Computed values

MnFeCo (P3m1), +0.8% uniaxial strain along [11-20]; GGA-PBEsol; DOS near E_F (about ±0.2 eV): 1.366 states/eV per atom; Fermi-surface average of v_F: 2.906 10⁵ m/s; spin polarization near E_F: -3.01 %; maximum site-projected spin moment: 0.723 Bohr magnetons; E(ε) − E(0): 0.899 meV/atom; uniaxial tensile stress (negative in compression): 3.471 GPa